Task: estimate the scalar-relativistic ωB97M-V result for an isolated system of one neutral gallium atom and one neutral tantalum atom (zero of energy at infinitely separated atoms, lowest electronic state obtained) (remark: not checked against measurements; lacks spin-orbit coupling, which matters here).
Answer: pair potential V(r) at r = 1.6 Å 12.03 eV, pair potential V(r) at r = 1.8 Å 4.396 eV, pair potential V(r) at r = 2 Å 1.127 eV, pair potential V(r) at r = 2.2 Å -0.632 eV and pair potential V(r) at r = 2.4 Å -1.410 eV

Q: What does PBE0-D3(BJ)//ωB97X-D3(BJ) give for the gas-phase dissociative electron attachment e⁻ + YCl2(OEt) → YCl2⁻ + OEt (remark: not checked against measurements; a structure keeps a stray imaginary mode)?
A: The thermodynamic threshold energy at 0 K is 3.47 eV.

Q: What does LDA give for sphalerite-type AlN with Y occupying 33.3% of the cation sublattice (fully relaxed, single Al32Y16N48 SQS) (remark: not checked against measurements)?
A: The lattice parameter a is 4.613 angstrom.

Task: estimate the r2SCAN result for an O atom (bonded to 2 Ga and 1 Zn; to 2 Ga and 2 Zn without the defect; 2.65 Å from the defect) at an O vacancy holding one H (charge -1; as H on metal; the missing O was bonded to 2 In, 1 Ga and 1 Zn; nearest metals In at 1.3 Å, In at 2.1 Å, Ga at 2.3 Å, Zn at 2.7 Å and Ga at 3.4 Å) in a-InGaZnO4 model prepared by cooling at 3 K/ps (remark: such values missed their lab check; a learned potential made the glass; metals trap two of the electrons, and in HSE06 such forms are almost never as stable as charge +1).
Answer: ¹⁷O C_Q 4.68 MHz and asymmetry parameter η of the electric field gradient tensor 0.34